First-principles data

Formula, Space group, Functional, Bulk modulus [GPa]
Zr2Ni2Cu2InAl, "P-4m2, No. 115", r2SCAN meta-GGA, 147